formula & space group & case & functional & remark & density of states within about 0.2 eV of the Fermi energy [states/eV per atom] \\
\hline
CaPtAl & P$\bar{6}$2m & (10$\bar{1}$0) face, 5.9 Å film & vdW-DF-C09 & doubtful & 0.314 \\
Ti$_{2}$C (dititanium carbide) & - & (100) surface slab, about 10 Å thick & hybrid DFT (HSE06) & - & 0.641 \\
Ta$_{5}$Mo$_{4}$Co & P4/mmm & (110) face, 4.5 Å film & DFT-PBEsol & doubtful & 1.259 \\
WRu$_{5}$ & P$\bar{6}$2m & (10$\bar{1}$0) face, 4.1 Å film & r²SCAN+rVV10 & - & 1.185 \\